{"formula": "c-BN", "case": "B-site vanadium, charge 0, spin 1, about Td symmetry, nucleus: B with 4 N at 1.52 to 1.58 Å, 2.61 Å from the atom with the most spin, mean of 12 alike", "xc": "HSE06", "remark": "in a test radical the isotropic part was over 25% off the all-electron value", "isotropic ¹¹B hyperfine coupling constant [MHz]": 7.05, "A_dip(¹¹B) (A∥ = A_iso + 2A_dip) [MHz]": 1.40}